DFT results

r²SCAN predicts that rhombohedral ordered Mg<sub>0.75</sub>Zn<sub>0.25</sub>Se<sub>0.5</sub>Te<sub>0.5</sub> (space group R3m, No. 160) has an energy of formation of -1.12 eV per atom.
MACE-MPA-0 (machine-learned potential) gives AuAlO2 (space group Pna21) an energy of formation of -1.83 eV per atom.